r2SCAN+rVV10 gives BaAc3Co3NiC8 [P41] a volume of 15 Å3/atom.